{"formula": "Au2CTi2 (10-11) surface", "sg": "#166", "case": "10.5-Å-thick slab", "xc": "AM05", "remark": "doubtful: it includes the strain energy of another functional's geometry", "surface energy [J/m2]": 1.93}
{"formula": "AlCu2Sc4Zn (11-20) surface", "sg": "#166", "case": "7.0-Å-thick slab", "xc": "DFT (PBEsol)", "density of states within about 0.2 eV of the Fermi level [states/eV per atom]": 0.986}
{"formula": "CsNO3Os (010) surface", "sg": "#62", "case": "7.3-Å-thick slab", "xc": "r2SCAN meta-GGA", "calculated band gap [eV]": 3.45}
{"formula": "Al2Mg2S2Se3", "case": "neutral vacant selenium site (Vac_Se) (3-fold site) in a sheet, 36-atom simulation cell", "xc": "r2SCAN meta-GGA", "electron affinity [eV]": 4.43}
{"formula": "Ir3Rh (111) surface", "sg": "#221", "case": "17.6-Å-thick slab", "xc": "DFT-LDA", "remark": "doubtful: it includes the strain energy of another functional's geometry", "surface energy [J/m2]": 2.81}
{"formula": "Cs2RbMnO4", "sg": "Imm2", "case": "(100) surface, 9.4 Å film", "xc": "DFT (PBEsol)", "magnetic moment [μB/atom]": 0.25}
{"formula": "S2Se2SnV", "sg": "#164", "case": "substitutional chromium impurity at the vanadium site (Cr_V), site fraction 1/4", "xc": "DFT-LDA", "substitution energy [eV]": 0.96}
{"formula": "GeMg2O4 (001) surface", "sg": "#70", "case": "8.1-Å-thick slab", "expt.": "GeMg2O4 (spinel, Fd-3m): optical gap 5.1 eV (film, spectroscopic ellipsometry)", "xc": "HISS", "calculated band gap [eV]": 5.42}
{"formula": "AuBe12", "sg": "#139", "case": "substitutional palladium impurity at the gold site (Pd_Au), site fraction 1/4", "xc": "DFT (PBEsol)", "density of states within about 0.4 eV of the Fermi level [states/eV per atom]": 0.216}
{"formula": "α-N3Rb", "sg": "#140", "xc": "GW (G₀W₀@r²SCAN)", "calculated widest gap near the Fermi level [eV]": 7.072, "calculated gap between filled and empty levels [eV]": 7.072}
{"formula": "KLi2SbSe4", "sg": "#121", "case": "substitutional bismuth impurity at the selenium site (Bi_Se), site fraction 1/16", "xc": "r2SCAN meta-GGA", "mean distance from the doped site to its 3 nearest neighbours [Å]": 2.845, "change in volume per atom [%]": 2.252}
{"formula": "Cd5Mg3S6Se2", "sg": "#8", "case": "neutral vacant magnesium site (Vac_Mg) (next to 3 S and 1 Se), 32-site supercell, all Δμ = 0 relative to the elemental phases", "xc": "DFT (PBEsol)", "formation energy [eV]": 5.46}
{"formula": "H6HfK2 (10-10) surface", "sg": "#189", "case": "5.4-Å-thick slab", "xc": "PET-OMAD-S (machine-learned potential)", "surface energy [J/m2]": 0.44}
{"formula": "Cs6Li9S2Br13", "sg": "P1", "case": "middle pair", "xc": "DFT-LDA", "remark": "doubtful: it includes the strain energy of another functional's geometry", "interaction energy of the pair (negative for attraction) [eV]": -2.282}
{"formula": "BaCu2P4 (010) surface", "sg": "#70", "case": "5.0-Å-thick slab", "xc": "HSE12s", "ionization potential [eV]": 3.87}
{"formula": "Y3Sc2", "case": "(001) film, about 8 Å thick ({11-21} on the underlying hexagonal axes)", "xc": "r2SCAN meta-GGA", "work function [eV]": 3.18}
{"formula": "I2Zr", "case": "neutral vacant zirconium site (Vac_Zr) in a sheet, 36-atom simulation cell", "xc": "r2SCAN meta-GGA", "calculated widest gap near the Fermi level [eV]": 0.430, "calculated gap between filled and empty levels [eV]": 0.430}
{"formula": "Se8SnTaTi2", "sg": "#156", "case": "substitutional bismuth impurity at the titanium site (Bi_Ti) (site 2 of 2), 25% Bi doping", "xc": "HISS", "density of states within about 0.4 eV of the Fermi level [states/eV per atom]": 0.240}
{"formula": "In2NP", "sg": "P3m1", "case": "Sn substituting for P (site 3 of 4), 25% Sn", "xc": "r2SCAN meta-GGA", "calculated gap between filled and empty levels [eV]": 0.000}
{"formula": "Co4Pt", "sg": "I4/m", "case": "(110) surface, 12.0 Å film", "xc": "HSE06 hybrid DFT", "density of states within about 0.2 eV of the Fermi level [states/eV per atom]": 0.213, "spin polarisation near the Fermi level [%]": 11.98, "largest spin moment on one atom [μB]": 2.426}
{"formula": "CaMgMo2O8", "sg": "#89", "xc": "HSE06 hybrid DFT", "density [g/cm³]": 4.487, "mean distance to the nearest neighbour [Å]": 1.874, "lattice constant a [Å]": 5.411, "lattice constant c [Å]": 4.856, "mean distance from Ca to its 8 nearest neighbours [Å]": 2.409, "mean distance from Mg to its 8 nearest neighbours [Å]": 2.331}
{"formula": "AlNi3Te4", "sg": "#121", "xc": "BEEF-vdW", "calculated band gap [eV]": 0.00}
{"formula": "Sn4GeSi7", "sg": "Cm", "case": "neutral Sn vacancy (site 4 of 4), 36-atom cell", "xc": "HSE06 hybrid DFT", "density of states within about 0.4 eV of the Fermi level [states/eV per atom]": 0.063}
{"formula": "CuAlSe2", "sg": "P42/m", "case": "Cd substituting for Cu, 1 in 8", "expt.": "undoped CuAlSe2 (I-42d): band gap 2.67 eV (direct)", "xc": "HSE06 hybrid DFT", "calculated widest gap near the Fermi level [eV]": 1.750, "calculated gap between filled and empty levels [eV]": 0.947, "net spin moment of the cell [μB]": 1, "largest spin moment on one atom [μB]": 0.285}
{"formula": "MoN2Nb", "sg": "#194", "xc": "TPSS", "density of states within about 0.4 eV of the Fermi level [states/eV per atom]": 0.285}
{"formula": "CuEuSb", "sg": "#194", "xc": "HSE06 hybrid DFT", "density of states within about 0.4 eV of the Fermi level [states/eV per atom]": 0.072, "spin polarisation near the Fermi level [%]": 77.10, "largest spin moment on one atom [μB]": 6.990}
{"formula": "Al2MgO4", "sg": "#141", "case": "substitutional tellurium impurity at the aluminum site (Te_Al), site fraction 1/8", "xc": "r2SCAN meta-GGA", "net spin moment of the cell [μB]": 0.999, "largest spin moment on one atom [μB]": 0.375}
{"formula": "Sr3Au2Sn3Pb", "sg": "Cm", "xc": "DFT (PBEsol)", "longitudinal speed of sound in a polycrystal [km/s]": 3.097, "transverse speed of sound in a polycrystal [km/s]": 1.667, "elastic Debye temperature [K]": 181.8}
{"formula": "CeCu2In (110) surface", "sg": "#225", "case": "9.4-Å-thick slab", "xc": "DFT (PBEsol)", "remark": "doubtful", "density of states within about 0.2 eV of the Fermi level [states/eV per atom]": 2.000}
{"formula": "barite-type O4SSr (001) surface", "case": "10.3-Å-thick slab", "xc": "HSE06 hybrid DFT", "electron affinity [eV]": 1.33}
{"formula": "CuRh3Ti2 (10-10) surface", "sg": "#164", "case": "3.7-Å-thick slab", "xc": "r²SCAN+SOC", "density of states within about 0.2 eV of the Fermi level [states/eV per atom]": 0.886}
{"formula": "L12 Pt3V", "case": "substitutional magnesium impurity at the platinum site (Mg_Pt), 8.33% Mg doping", "xc": "r2SCAN meta-GGA", "density of states within about 0.4 eV of the Fermi level [states/eV per atom]": 0.770, "spin polarisation near the Fermi level [%]": 75.37, "net spin moment of the cell [μB]": 6.763, "largest spin moment on one atom [μB]": 1.894}